Calculated properties

ordered Si₀.₅Ge₀.₅ (Pmma), (2+2) SL; Tersoff (force field); atomic volume 21.3 Å^3/atom